With GFN1-xTB (tight binding), we obtain for TaW7 (No. 12) (-0.8% uniaxial strain along [100]) an E_strained − E_unstrained of 1.835 meV/atom and a uniaxial tensile stress (negative in compression) of -4.449 GPa.